Task: estimate the DFT (PBEsol) result for Ir<sub>5</sub>B<sub>4</sub> [P6<sub>3</sub>/mmc] (+2% isotropic strain within the (0001) plane).
Answer: electronic density of states near the Fermi level (within about 0.4 eV) 0.404 states/eV per atom and half-trace of the in-plane stress tensor (compression negative) 6.018 GPa

Q: What does optB88-vdW give for NbW<sub>3</sub>S<sub>8</sub> [Pmm2] (at the lattice parameters of NbW<sub>3</sub>Se<sub>8</sub>)?
A: The electronic density of states near the Fermi level (within about 0.4 eV) is 0.281 states/eV per atom.

Q: What does DFT (PBE) give for MnFePt [Fmm2] (-3% strain applied along the [001] axis)?
A: The electronic density of states near the Fermi level (within about 0.4 eV) is 1.121 states/eV per atom, the largest single-site spin moment (m<sub>max</sub>) is 2.567 Bohr magnetons and the uniaxial stress (+ tensile, − compressive) is -4.463 GPa.

Task: estimate the DFT (PBE) result for IrCo<sub>2</sub> [P3m1] (-1% strain applied along the [1-100] axis).
Answer: electronic density of states near the Fermi level (within about 0.4 eV) 1.155 states/eV per atom, largest single-site spin moment (m<sub>max</sub>) 1.713 Bohr magnetons, strain energy 1.460 meV/atom and uniaxial stress (+ tensile, − compressive) -3.767 GPa

Task: estimate the DFT (PBE) result for Lu2CoGa8 [P4/mmm].
Answer: electronic density of states near the Fermi level (within about 0.4 eV) 0.354 states/eV per atom

Task: estimate the DFT (PBEsol) result for Ga<sub>2</sub>NAs [Cm] (-0.5% isotropic strain within the (001) plane).
Answer: electronic density of states near the Fermi level (within about 0.4 eV) 0.091 states/eV per atom, strain energy 0.450 meV/atom and half-trace of the in-plane stress tensor (compression negative) -0.858 GPa

Task: estimate the PW91 result for Sr<sub>3</sub>LaTaAl<sub>3</sub>O<sub>12</sub> [Amm2].
Answer: electronic density of states near the Fermi level (within about 0.4 eV) 0.253 states/eV per atom

Q: What does DFT (PBE) give for Pd<sub>6</sub>MnO<sub>8</sub> [Fm-3m] (at the lattice parameters of Ni<sub>6</sub>MnO<sub>8</sub>)?
A: The electronic density of states near the Fermi level (within about 0.4 eV) is 0.562 states/eV per atom, the spin polarization ratio near the Fermi energy is -18.28 % and the largest single-site spin moment (m<sub>max</sub>) is 2.493 Bohr magnetons.

Q: What does GFN1-xTB (tight binding) give for Mo<sub>3</sub>SnS<sub>8</sub> [Pmm2] (+2.4% isotropic strain within the (010) plane) (remark: doubtful: it relaxed to a cell whose proportions differ from the given one's by over 8%)?
A: The electronic density of states near the Fermi level (within about 0.4 eV) is 0.202 states/eV per atom, the strain energy is 11.06 meV/atom and the half-trace of the in-plane stress tensor (compression negative) is 3.921 GPa.

Task: estimate the DFT (PBE) result for IrNi<sub>7</sub>Ge<sub>2</sub>Si<sub>6</sub> [Pm] (+2% isotropic strain within the (001) plane).
Answer: electronic density of states near the Fermi level (within about 0.4 eV) 0.303 states/eV per atom, strain energy 8.394 meV/atom and half-trace of the in-plane stress tensor (compression negative) 4.997 GPa

Q: What does GFN1-xTB (tight binding) give for Nb<sub>2</sub>Mo<sub>2</sub>SSe<sub>7</sub> [P3m1] (+0.8% strain applied along the [1-100] axis)?
A: The electronic density of states near the Fermi level (within about 0.4 eV) is 0.520 states/eV per atom, the strain energy is 0.424 meV/atom and the uniaxial stress (+ tensile, − compressive) is 0.806 GPa.

Q: What does rev-vdW-DF2 give for TaW<sub>2</sub>MoS<sub>8</sub> [Pmm2] (-3% [100] uniaxial strain, lateral dimensions fixed)?
A: The electronic density of states near the Fermi level (within about 0.4 eV) is 0.284 states/eV per atom, the strain energy is 12.81 meV/atom and the uniaxial stress (+ tensile, − compressive) is -7.541 GPa.

Q: What does GFN1-xTB (tight binding) give for Mo3ReS8 [Pmm2] (-3% (010) biaxial strain, out-of-plane dimension fixed) (remark: doubtful: it relaxed to a cell whose proportions differ from the given one's by over 8%)?
A: The electronic density of states near the Fermi level (within about 0.4 eV) is 0.234 states/eV per atom, the strain energy is 19.08 meV/atom and the half-trace of the in-plane stress tensor (compression negative) is -5.894 GPa.

Task: estimate the DFT (PBE) result for HfMn<sub>6</sub>Sn<sub>6</sub> [P6/mmm] (NM calculation) (remark: doubtful).
Answer: electronic density of states near the Fermi level (within about 0.4 eV) 1.731 states/eV per atom

Q: What does DFT (PBE) give for Ca<sub>3</sub>TaO<sub>4</sub> [Pm-3m] (remark: doubtful)?
A: The electronic density of states near the Fermi level (within about 0.4 eV) is 0.329 states/eV per atom.

Task: estimate the DFT (PBE) result for Fe<sub>5</sub>CoB<sub>6</sub> [Amm2] (+3.6% (100) biaxial strain, out-of-plane dimension fixed).
Answer: electronic density of states near the Fermi level (within about 0.4 eV) 0.746 states/eV per atom, spin polarization ratio near the Fermi energy -41.75 %, largest single-site spin moment (m<sub>max</sub>) 1.761 Bohr magnetons and half-trace of the in-plane stress tensor (compression negative) 16.48 GPa

Q: What does vdW-DF give for V<sub>5</sub>B<sub>2</sub>Si [I4/mcm]?
A: The electronic density of states near the Fermi level (within about 0.4 eV) is 0.485 states/eV per atom.

Task: estimate the DFT (PBE) result for Co<sub>6</sub>HfZr<sub>2</sub>Si<sub>6</sub> [C2/m] (-0.75% strain applied along the [100] axis).
Answer: electronic density of states near the Fermi level (within about 0.4 eV) 0.593 states/eV per atom, strain energy 0.680 meV/atom and uniaxial stress (+ tensile, − compressive) -2.000 GPa

Q: What does DFT (PBE) give for W<sub>2</sub>MoN<sub>3</sub> [R3]?
A: The electronic density of states near the Fermi level (within about 0.4 eV) is 0.658 states/eV per atom.

Task: estimate the DFT (PBEsol) result for Ca<sub>3</sub>Ru<sub>2</sub>S<sub>7</sub> [C2/m] (under 1 GPa).
Answer: electronic density of states near the Fermi level (within about 0.4 eV) 0.440 states/eV per atom

Task: estimate the DFT (PBEsol) result for ZrTa7C8 [P2/m] (at 7.5 GPa).
Answer: electronic density of states near the Fermi level (within about 0.4 eV) 0.305 states/eV per atom

Q: What does DFT (PBE) give for Co3Ni5Si3Ge [Pm]?
A: The electronic density of states near the Fermi level (within about 0.4 eV) is 0.628 states/eV per atom.

Q: What does rev-vdW-DF2 give for Si<sub>5</sub>C<sub>7</sub> [Amm2] (under 1.5 GPa) (remark: doubtful)?
A: The electronic density of states near the Fermi level (within about 0.4 eV) is 0.177 states/eV per atom.

Task: estimate the rVV10 result for CrFeRh<sub>2</sub> [Pmmm] (remark: doubtful).
Answer: electronic density of states near the Fermi level (within about 0.4 eV) 1.081 states/eV per atom, spin polarization ratio near the Fermi energy -10.21 % and largest single-site spin moment (m<sub>max</sub>) 2.493 Bohr magnetons